* Na3Cu4S4 in Pbam, #55: r²SCAN wavelength (dip in reflectance) 650 nm, reflectance (dip in reflectance) 15 %